Te₈Se(100) surface in C2, 14.8 Å thick film / DFT (PBE) / ionization energy: 4.7 eV
InN in F-43m, (110) surface, 10.6 Å film / DFT-LDA / ionization energy: 5.5 eV
CdI2-type SnSe₂, two-dimensional (2D) nanosheet, 2 ML / HSEsol / ionization energy: 6.5 eV
ordered Al₂P₀.₅Sb₀.₅Bi(112̄0) surface in P3m1, 8.7 Å thick film / r2SCAN meta-GGA / ionization energy: 4.9 eV
HfSn₃S₈ in P3̄m1, two-dimensional (2D) nanosheet, 3 ML / rVV10 / ionization energy: 6.7 eV
rock-salt PbTe(001) surface, 9.8 Å thick film / HSE06@PBE / ionization energy: 4.8 eV; vs observed: PbTe (Fm-3m): ionisation energy 5 eV (photoemission threshold)
GeSi2C2Sn in P3m1, (11-20) surface, 5.2 Å film / DFT-LDA / ionization energy: 4.7 eV
InGaNAs, (112̄0) slab, thickness ≈ 7 Å, indices referred to the ordered cell, P substituted for the outermost As / HSEsol / ionization energy: 5.0 eV
Al₃BN₄, two-dimensional (2D) nanosheet / HSE06@PBE / ionization energy: 6.2 eV
ZnSe, (101̄0) slab, ~10 Å thick, outermost Se replaced by O / DFT (PBE) / ionization energy: 5.5 eV
AgInSTe(112̄0) surface in R3m, 4.0 Å thick film / DFT (PBE) / ionization energy: 5.8 eV
BiSbTe₃ in R3m, two-dimensional (2D) nanosheet, 2 ML / PBE+D3(BJ) (remark: doubtful) / ionization energy: 4.9 eV